formula & case & functional & remark & relaxation contribution to the O 1s chemical shift with respect to the substrate peak [eV] \\
\hline
hydroxylated wz-ZnO(0001) (5.6 μ-OH nm⁻²) & surface O atom (bonded to H and 2 Zn; accepting an H bond from O; 0.2 Å above the adsorbate-free surface's top heavy atom) beside reacted EtSH (split into C2H5S (on Zn) and H (on O)), adsorbate coverage of 0.92 per nm² & r2SCAN ΔSCF on r2SCAN+rVV10 geometries & its lab check passed, but had no case like this; the slab has an unscreened polarization field; other products may be lower & 1.07 \\